Simulation summary

Task: estimate the r2SCAN result for BaAu₆Al intermetallic [P4/mmm, tetragonal].
Answer: plasma frequency 5.27 eV, rms Fermi velocity 7.91 ×10⁵ m/s, resistivity times mean free path 15.0 ×10⁻¹⁶ Ω m², lowest plasma frequency 5.22 eV, highest plasma frequency 5.35 eV and resistivity times mean free path along best axis 14.2 ×10⁻¹⁶ Ω m²

Task: estimate the r2SCAN result for HfCuZn [Immm].
Answer: plasma frequency 5.25 eV, rms Fermi velocity 4.84 ×10⁵ m/s, resistivity times mean free path 9.12 ×10⁻¹⁶ Ω m², lowest plasma frequency 4.11 eV, highest plasma frequency 6.87 eV and resistivity times mean free path along best axis 5.59 ×10⁻¹⁶ Ω m²

Q: What does r2SCAN give for Hf₃Co₆Ga₂ intermetallic [Im3̄m, cubic]?
A: The plasma frequency is 2.23 eV, the rms Fermi velocity is 1.51 ×10⁵ m/s, the resistivity times mean free path is 18.5 ×10⁻¹⁶ Ω m² and the spin polarisation of current is 49 %.

Task: estimate the r2SCAN result for the strontium cobalt silicide SrCo₂Si [R3̄m, rhombohedral].
Answer: plasma frequency 4.04 eV, rms Fermi velocity 7.06 ×10⁵ m/s, resistivity times mean free path 24.5 ×10⁻¹⁶ Ω m², lowest plasma frequency 0.13 eV, highest plasma frequency 4.95 eV and resistivity times mean free path along best axis 16.3 ×10⁻¹⁶ Ω m²